Calculated properties

1. gaseous Zr(NH2)3, name: triamidozirconium: binary-encounter-Bethe (BEB) theory on Hartree-Fock orbitals with an ωB97M-V threshold (remark: not checked against measurements; Hartree-Fock's electronic state may differ from DFT's) peak total electron-impact ionisation cross-section 13.0 Å², E(σ_max) for electron-impact ionization 72 eV
2. gaseous ZrCl4(thf), name: tetrachloro(tetrahydrofuran)zirconium: binary-encounter-Bethe (BEB) theory on Hartree-Fock orbitals with an ωB97M-V threshold (remark: not checked against measurements; Hartree-Fock's electronic state may differ from DFT's) peak total electron-impact ionisation cross-section 26.2 Å², E(σ_max) for electron-impact ionization 76 eV
3. gaseous BH2(CO), name: carbonyldihydridoboron: binary-encounter-Bethe (BEB) theory on Hartree-Fock orbitals with an ωB97M-V threshold (remark: not checked against measurements) peak total electron-impact ionisation cross-section 5.15 Å², E(σ_max) for electron-impact ionization 82 eV
4. gaseous BCl2(O2CH), name: dichloro(formato)borane: binary-encounter-Bethe (BEB) theory on Hartree-Fock orbitals with an ωB97M-V threshold (remark: not checked against measurements) peak total electron-impact ionisation cross-section 11.3 Å², E(σ_max) for electron-impact ionization 84 eV
5. gaseous B(vinyl)Cl2, name: dichloro(vinyl)borane: binary-encounter-Bethe (BEB) theory on Hartree-Fock orbitals with an ωB97M-V threshold (remark: not checked against measurements) peak total electron-impact ionisation cross-section 12.2 Å², E(σ_max) for electron-impact ionization 73 eV
6. gaseous GaFBr2, name: dibromofluorogallium: binary-encounter-Bethe (BEB) theory on Hartree-Fock orbitals with an ωB97M-V threshold (remark: not checked against measurements) peak total electron-impact ionisation cross-section 10.5 Å², E(σ_max) for electron-impact ionization 74 eV
7. gaseous SnFI, name: fluoroiodotin: binary-encounter-Bethe (BEB) theory on Hartree-Fock orbitals with an ωB97M-V threshold (remark: not checked against measurements) peak total electron-impact ionisation cross-section 9.79 Å², E(σ_max) for electron-impact ionization 60 eV
8. gaseous ZnH(vinyl), name: hydrido(vinyl)zinc: binary-encounter-Bethe (BEB) theory on Hartree-Fock orbitals with an ωB97M-V threshold (remark: not checked against measurements) peak total electron-impact ionisation cross-section 8.06 Å², E(σ_max) for electron-impact ionization 75 eV
9. gaseous SO3, name: sulfur trioxide: binary-encounter-Bethe (BEB) theory on Hartree-Fock orbitals with an ωB97M-V threshold (remark: not checked against measurements) peak total electron-impact ionisation cross-section 5.69 Å², E(σ_max) for electron-impact ionization 105 eV
10. gaseous AlCl(OH)2, name: chlorodihydroxoaluminium: binary-encounter-Bethe (BEB) theory on Hartree-Fock orbitals with an ωB97M-V threshold (remark: not checked against measurements) peak total electron-impact ionisation cross-section 8.70 Å², E(σ_max) for electron-impact ionization 82 eV
11. gaseous Pd(PF3)2, name: bis(trifluorophosphine)palladium: binary-encounter-Bethe (BEB) theory on Hartree-Fock orbitals with an ωB97M-V threshold (remark: not checked against measurements; Hartree-Fock's electronic state may differ from DFT's) peak total electron-impact ionisation cross-section 15.2 Å², E(σ_max) for electron-impact ionization 106 eV
12. gaseous TaHF2, name: difluorohydridotantalum: binary-encounter-Bethe (BEB) theory on Hartree-Fock orbitals with an ωB97M-V threshold (remark: not checked against measurements; Hartree-Fock's electronic state may differ from DFT's; a ground state's spin is unsure) peak total electron-impact ionisation cross-section 6.69 Å², E(σ_max) for electron-impact ionization 89 eV
13. gaseous SiCl2(OH)2, name: dichlorodihydroxysilane: binary-encounter-Bethe (BEB) theory on Hartree-Fock orbitals with an ωB97M-V threshold (remark: not checked against measurements) peak total electron-impact ionisation cross-section 11.3 Å², E(σ_max) for electron-impact ionization 82 eV
14. gaseous Sn(OH), name: hydroxotin: binary-encounter-Bethe (BEB) theory on Hartree-Fock orbitals with an ωB97M-V threshold (remark: not checked against measurements) peak total electron-impact ionisation cross-section 6.27 Å², E(σ_max) for electron-impact ionization 59 eV
15. gaseous WO2(OiPr)2, name: diisopropoxodioxotungsten: binary-encounter-Bethe (BEB) theory on Hartree-Fock orbitals with an ωB97M-V threshold (remark: not checked against measurements; Hartree-Fock's electronic state may differ from DFT's) peak total electron-impact ionisation cross-section 24.1 Å², E(σ_max) for electron-impact ionization 86 eV
16. gaseous CHF2CF2CH2F, name: 1,1,2,2,3-pentafluoropropane: binary-encounter-Bethe (BEB) theory on Hartree-Fock orbitals with an ωB97M-V threshold (remark: its ionization threshold is unsure) peak total electron-impact ionisation cross-section 9.85 Å²